Calculated properties

BEEF-vdW predicts that KPt2P2 (I4/mmm, #139) has an enthalpy of formation of -0.46 eV atom⁻¹.

DFT-LDA predicts that RbNaO (R-3m, #166) (remark: doubtful: it includes the strain energy of another functional's geometry) has an enthalpy of formation of -1.26 eV atom⁻¹.

r2SCAN+D3(BJ) gives Sc6YGaO12 (R-3, #148) an enthalpy of formation of -3.65 eV atom⁻¹.

HSE06 hybrid DFT gives TiTa3Nb4 (P4/mmm) an enthalpy of formation of 0.04 eV atom⁻¹.

DFT (PBEsol) predicts that ordered Ga0.2Al0.8Sb (I-4, #82) has an enthalpy of formation of -0.12 eV atom⁻¹.

DFT (PBEsol) gives W2B3 (Imm2) an enthalpy of formation of -0.35 eV atom⁻¹.

r2SCAN+SOC gives ZrPt2 (Immm, #71) an enthalpy of formation of -1.04 eV atom⁻¹.

HSE06 hybrid DFT predicts that ordered Zr1.5Ti0.5VC3 (P3m1, #156) has an enthalpy of formation of -0.75 eV atom⁻¹.